Task: estimate the PBE0-D3(BJ)//ωB97X-D3(BJ) result for the homogeneous gas-phase protolytic reaction between MoBr4 and N2H4 producing Mo(NH2NH)Br3 and HBr (remark: the same calculation in ωB97M-V missed its lab check on transition metals' reaction enthalpies).
Answer: reaction enthalpy at 298 K -2.3 kJ/mol

Task: estimate the PW6B95-D3(BJ)//ωB97X-D3(BJ) result for the gas-phase abstraction Cu(P(CH3)3)(acac) + O → Cu(CH3C(O)CHC(CH2)O)(P(CH3)3) + OH (acac: acetylacetonate) (remark: the same calculation in ωB97M-V missed its lab check on transition metals' reaction enthalpies).
Answer: reaction enthalpy at 298 K -37.7 kJ/mol